Computed values

HSE06 hybrid DFT predicts that the sodium tin bromide NaSnBr3 (Cm) has a theoretical minimum direct band gap of 3.20 eV.
r2SCAN meta-GGA gives MnP-type ZrTe a net spin moment of 0.00 μB/atom.